DFT results

Ir(111) surface, no adsorbates or surface termination groups, reaction Et* + H* → C2H6 (ligand's removal by adsorbed hydrogen; following C2H6 → Et* + H*), surface supercell of 1.02 nm²
functional: r2SCAN+rVV10
transition-state interatomic distance of the H–C bond made in the reaction: 1.52 Å
TS bond length of the H–Ir bond that is cleaved: 2.23 Å
TS bond length of the C–Ir bond that is cleaved: 2.28 Å
lower bound on ν‡ (imaginary mode, absolute value): 899 cm^-1

otherwise H-covered InN(0001), reaction NH3(g) + CH3* → NH2* + CH4(g) (exchange with a surface group; the molecule's H atom bonds to the surface group's C atom, and the rest of the molecule stays on the surface) at a surface In atom, H on three top atoms in four, a neighbouring In bears H, 1.30 nm² cell
functional: r2SCAN+rVV10
transition-state interatomic distance of the H–C bond made in the reaction: 1.31 Å
TS bond length of the N–H bond that is cleaved: 1.49 Å
TS bond length of the In–C bond that is cleaved: 2.43 Å
lower bound on ν‡ (imaginary mode, absolute value): 1132 cm^-1